Calculated properties

reaction Zr(CH3)2Cp2* + H* → Zr(CH3)2(Cp)* + CpH* on Si-terminated ZrSi2(021) (axes c < a < b) / harmonic transition-state theory on optB88-vdW//rev-vdW-DF2 (remark: the same calculation in rev-vdW-DF2 missed its lab check on barriers; the saddle is only one stage's, and another may be higher; a much lower path may exist; DFT didn't follow the whole path) / log10(kf/s⁻¹) at 200 °C, per site at unit coverages -12.3 / log10(kf/s⁻¹) at 300 °C, per site at unit coverages -7.9 / log10(kf/s⁻¹) at 400 °C, per site at unit coverages -4.7 / log10 of the reverse rate constant in s⁻¹ at 300 °C, per site at unit coverages -8.6
hydroxylated α-Al2O3(0001), with 15.3 bridging OH per nm², Al atom (in AlHO; bonded to O, and to 3 O of the surface) of the adsorbed product of the step (O)2AlMe* + H2O → (O)2Al(OH)* + CH4 (earlier: AlMe3 monomer binds at O-H and loses Me as CH4, then the grafted group loses Me as CH4 to another O-H), coverage 0.73 per nm² / r2SCAN+rVV10 (remark: the product may have lower forms) / height along the surface normal, measured from the adsorbate-free slab's topmost heavy atom 0.6 angstrom
loss of one H atom from adsorbed Rh(CH₂CHCH₂)₃ to the Rh(211) surface, leaving Rh(CH₂CHCH₂)₂(CH₂CHCH)* and H*, at an oxygen precoverage of 7.9 atoms per nm², supercell area of 1.78 nm² / r2SCAN+rVV10//rev-vdW-DF2 (remark: the same calculation in rev-vdW-DF2 missed its lab check on clean surfaces' barriers; the slab's lower magnetic state isn't used; it binds differently on the clean surface) / ΔETS relative to the clean surface (gas-phase reference for both) 2.27 eV
bare Pt(111), C atom (in C5H5Co; bonded to H, 2 C and Co; one of 5 alike) of the adsorbed product of the step Co(C5H5)(CO)* → Co(C5H5)* + CO* (earlier: CoCp(CO)2 dissociates at its bond to CO), coverage 0.94 per nm² / r2SCAN ΔSCF on r2SCAN+rVV10 geometries (remark: not checked against measurements; the program warned about the relaxation's electronic state; the product may have lower forms) / core-level C 1s binding-energy shift (relative to C bonded to H, 2 C and Co in gaseous CoCp(CO)2, after adding the adsorbate-free surface's work function) -1.18 eV / initial-state part of the C 1s shift (relative to C bonded to H, 2 C and Co in gaseous CoCp(CO)2, after adding the adsorbate-free surface's work function) 1.10 eV / final-state (screening) part of the C 1s shift (relative to C bonded to H, 2 C and Co in gaseous CoCp(CO)2, after adding the adsorbate-free surface's work function) -2.28 eV
bare β-Ga2O3(010), ordered monolayer of the carboxylic acid C9H18O2 (R-COOH → RCOO* + H*, R = octyl, H* on a surface anion), 4.37 molecules per nm², 3 per cell / rev-vdW-DF2 (remark: this kind of calculation missed its lab check; such tilts were far too large) / mean tilt angle θ of the tails relative to the surface normal 41.3 °
Mo₃Al in Pm3̄n, vanadium replacing molybdenum / DFT (r2SCAN) / V Bader charge 0.69 e / V site moment, m(V) 0 Bohr magnetons / defect relaxation volume -2.1 Å3 / closest V-Mo contact 2.44 angstrom / closest V-Al contact 2.74 angstrom
HfZrO4 in P-1, Co on Zr's site, an ordered alloy / hybrid DFT (HSE06) (remark: less sure for a partly filled d or f shell; a charge may not be stable; the host's gap may be too narrow; this method missed its lab check) / donor level (+1/0) above Ev 0.71 eV / donor level (+1/0) below Ec 4.74 eV / acceptor level (0/−1) above Ev 0.72 eV / acceptor level (0/−1) below Ec 4.73 eV
wurtzite aluminum nitride, vanadium replacing aluminum, total magnetic moment 1 μB for q = +1 and 2 μB for q = 0 / HISS (remark: such barriers missed their lab check, and real ones can be far lower) / classical barrier to hole trapping by the defect in charge state 0, from configuration-coordinate curves 0.67 eV / Marcus-theory energy barrier to hole capture, initial charge 0 0.59 eV